Calculated properties

formula	symmetry	case	method	remark	result
wurtzite AlN	P6₃mc	vacancy on the aluminum sublattice next to a hydrogen interstitial defect, most stable configuration of each charge state	HSE06 hybrid DFT	not checked against measurements	ΔE^f (q = -1, EF = Ev, hydrostatic, ΔV/V0 = -1.5%) 55 meV; ΔE^f (q = -1, EF = Ev, hydrostatic, ΔV/V0 = +1.5%) -70 meV; change in defect formation energy at -2% biaxial strain in the (001) plane for charge state -1, with the Fermi level at the VBM 331 meV; change in defect formation energy at +2% biaxial strain in the (001) plane for charge state -1, with the Fermi level at the VBM -442 meV; change in defect formation energy at -1% strain under uniaxial stress along [100] for charge state -1, most favorable orientation, Fermi level at the VBM 62 meV; change in defect formation energy at +1% strain under uniaxial stress along [100] for charge state -1, most favorable orientation, Fermi level at the VBM -87 meV
monoclinic HfO₂	-	carbon at the oxygen position next to fluorine at the oxygen position, most stable configuration of each charge state	HSE06 hybrid DFT	the supercell may bias an open shell's anisotropy; not checked against measurements	ΔE^f (q = +2, EF = Ev, hydrostatic, ΔV/V0 = -1.5%) 44 meV; ΔE^f (q = +2, EF = Ev, hydrostatic, ΔV/V0 = +1.5%) -62 meV; change in defect formation energy at -2% biaxial strain in the (001) plane for charge state +2, with the Fermi level at the VBM 42 meV; change in defect formation energy at +2% biaxial strain in the (001) plane for charge state +2, with the Fermi level at the VBM -201 meV; change in defect formation energy at -1% strain under uniaxial stress along [100], charge state +2, Fermi level at the VBM -16 meV; change in defect formation energy at +1% strain under uniaxial stress along [100], charge state +2, Fermi level at the VBM 8 meV
diamond cubic Si	Fd3̄m	rhodium on a lattice site, most stable configuration of each charge state	HSE06 hybrid DFT	-	ΔE^f (q = 0, hydrostatic, ΔV/V0 = -1.5%) -38 meV; ΔE^f (q = 0, hydrostatic, ΔV/V0 = +1.5%) 35 meV; change in defect formation energy at -2% biaxial strain in the (001) plane, most favorable orientation, charge state 0 -187 meV; change in defect formation energy at +2% biaxial strain in the (001) plane, most favorable orientation, charge state 0 -33 meV; ΔE_form (-1% strain, uniaxial stress ∥ [110], q = 0, most stable orientation) -45 meV; ΔE_form (+1% strain, uniaxial stress ∥ [110], q = 0, most stable orientation) -54 meV
ordered Hf₀.₅Zr₀.₅O₂	Pc	carbon at the oxygen position next to a vacancy on the oxygen sublattice, chemically ordered alloy, most stable configuration at every charge state	HSE06 hybrid DFT	not checked against measurements	ΔE^f (q = +2, EF = Ev, hydrostatic, ΔV/V0 = -1.5%) 64 meV; ΔE^f (q = +2, EF = Ev, hydrostatic, ΔV/V0 = +1.5%) -71 meV; change in defect formation energy at -2% biaxial strain in the (001) plane for charge state +2, with the Fermi level at the VBM 88 meV; change in defect formation energy at +2% biaxial strain in the (001) plane for charge state +2, with the Fermi level at the VBM -145 meV; change in defect formation energy at -1% strain under uniaxial stress along [100], charge state +2, Fermi level at the VBM 5 meV; change in defect formation energy at +1% strain under uniaxial stress along [100], charge state +2, Fermi level at the VBM -6 meV
4H-SiC	-	manganese at the silicon position, most stable configuration of each charge state	HSE06 hybrid DFT	a doubtful electronic state; not checked against measurements	ΔE^f (q = -1, EF = Ev, hydrostatic, ΔV/V0 = -1.5%) 114 meV; ΔE^f (q = -1, EF = Ev, hydrostatic, ΔV/V0 = +1.5%) -114 meV; change in defect formation energy at -2% biaxial strain in the (001) plane for charge state -1, with the Fermi level at the VBM 136 meV; change in defect formation energy at +2% biaxial strain in the (001) plane for charge state -1, with the Fermi level at the VBM -524 meV; change in defect formation energy at +1% strain under uniaxial stress along [100], charge state -1, Fermi level at the VBM -132 meV
zinc-blende Si₀.₅Ge₀.₅	-	palladium at the silicon position, chemically ordered alloy, most stable configuration at every charge state	HSE06 hybrid DFT	the spin is unsure; not checked against measurements	ΔE^f (q = -1, EF = Ev, hydrostatic, ΔV/V0 = -1.5%) 5 meV; ΔE^f (q = -1, EF = Ev, hydrostatic, ΔV/V0 = +1.5%) -8 meV; ΔEf at -2% biaxial strain in the (001) plane, lowest-energy defect orientation, q = -1, EF = E_VBM -318 meV; ΔEf at +2% biaxial strain in the (001) plane, lowest-energy defect orientation, q = -1, EF = E_VBM -422 meV; change in defect formation energy at -1% strain under uniaxial stress along [110] for charge state -1, most favorable orientation, Fermi level at the VBM -123 meV; change in defect formation energy at +1% strain under uniaxial stress along [110] for charge state -1, most favorable orientation, Fermi level at the VBM -151 meV
C	Fd-3m	Cu on C's site, in its lowest form at each charge	HSE06 hybrid DFT	-	ΔE^f (q = -1, EF = Ev, hydrostatic, ΔV/V0 = -1.5%) 408 meV; ΔE^f (q = -1, EF = Ev, hydrostatic, ΔV/V0 = +1.5%) -400 meV; ΔEf at -2% biaxial strain in the (001) plane, lowest-energy defect orientation, q = -1, EF = E_VBM 600 meV; ΔEf at +2% biaxial strain in the (001) plane, lowest-energy defect orientation, q = -1, EF = E_VBM -1309 meV; change in defect formation energy at -1% strain under uniaxial stress along [110] for charge state -1, most favorable orientation, Fermi level at the VBM 131 meV; change in defect formation energy at +1% strain under uniaxial stress along [110] for charge state -1, most favorable orientation, Fermi level at the VBM -402 meV
hexagonal GaN	-	rhenium at the gallium position, most stable configuration of each charge state	HSE06 hybrid DFT	not checked against measurements	ΔE^f (q = +2, EF = Ev, hydrostatic, ΔV/V0 = -1.5%) 102 meV; ΔE^f (q = +2, EF = Ev, hydrostatic, ΔV/V0 = +1.5%) -98 meV; change in defect formation energy at -2% biaxial strain in the (001) plane for charge state +2, with the Fermi level at the VBM 379 meV; change in defect formation energy at +2% biaxial strain in the (001) plane for charge state +2, with the Fermi level at the VBM -100 meV; change in defect formation energy at -1% strain under uniaxial stress along [100] for charge state +2, most favorable orientation, Fermi level at the VBM 138 meV; change in defect formation energy at +1% strain under uniaxial stress along [100] for charge state +2, most favorable orientation, Fermi level at the VBM 8 meV
beta-Si₃N₄	-	antisite nitrogen on the silicon sublattice, most stable configuration of each charge state	HSE06 hybrid DFT	the supercell may bias an open shell's anisotropy; not checked against measurements	ΔE^f (q = 0, hydrostatic, ΔV/V0 = -1.5%) -148 meV; ΔE^f (q = 0, hydrostatic, ΔV/V0 = +1.5%) 134 meV; formation enthalpy change of the defect in charge state 0 with -2% equibiaxial strain in the (001) plane -578 meV; formation enthalpy change of the defect in charge state 0 with +2% equibiaxial strain in the (001) plane 486 meV; ΔE_form (-1% strain, uniaxial stress ∥ [100], q = 0, most stable orientation) -129 meV; ΔE_form (+1% strain, uniaxial stress ∥ [100], q = 0, most stable orientation) 46 meV
ZrSiO4	I41/amd	vacancy of O next to a vacancy of O, in its lowest form at each charge	HSE06 hybrid DFT	the supercell may bias an open shell's anisotropy; not checked against measurements	ΔE^f (q = +1, EF = Ev, hydrostatic, ΔV/V0 = -1.5%) -63 meV; ΔE^f (q = +1, EF = Ev, hydrostatic, ΔV/V0 = +1.5%) 48 meV; change in defect formation energy at -2% biaxial strain in the (001) plane for charge state +1, with the Fermi level at the VBM -22 meV; change in defect formation energy at +2% biaxial strain in the (001) plane for charge state +1, with the Fermi level at the VBM -59 meV; change in defect formation energy at -1% strain under uniaxial stress along [100] for charge state +1, most favorable orientation, Fermi level at the VBM -26 meV; change in defect formation energy at +1% strain under uniaxial stress along [100] for charge state +1, most favorable orientation, Fermi level at the VBM -45 meV
theta-CuAl2	I4/mcm	Ag on Cu's site	DFT (PBEsol)	not checked against measurements	ΔE^f (hydrostatic, ΔV/V0 = -1.5%) 90 meV; ΔE^f (hydrostatic, ΔV/V0 = +1.5%) -86 meV; ΔEf at -2% biaxial strain in the (001) plane 130 meV; ΔEf at +2% biaxial strain in the (001) plane -106 meV; formation energy relative to the unstrained crystal at -1% strain under [100] uniaxial stress 20 meV; formation energy relative to the unstrained crystal at +1% strain under [100] uniaxial stress -19 meV
Pt	Fm-3m	Ni on Pt's site	DFT (PBEsol)	this method missed its lab check	ΔE^f (hydrostatic, ΔV/V0 = -1.5%) -108 meV; ΔE^f (hydrostatic, ΔV/V0 = +1.5%) 99 meV; ΔEf at -2% biaxial strain in the (111) plane -121 meV; ΔEf at +2% biaxial strain in the (111) plane 99 meV; formation energy relative to the unstrained crystal at -1% strain under [100] uniaxial stress -13 meV; formation energy relative to the unstrained crystal at +1% strain under [100] uniaxial stress 11 meV